Calculations on an O vacancy near the interface of orthorhombic HfO2(100) on amorphous Al2O3 (5.9 Å into the orthorhombic HfO2 from interface 1, at a site bonded to 3 Hf) with HSE06 (remark: one site in one model; shallow levels aren't counted; the defect moves or rebonds away from this site) yield a stable charge state (EF at VBM of orthorhombic HfO2) of 2 e and a favoured charge state with the Fermi level at the conduction band edge of orthorhombic HfO2 of -2 e.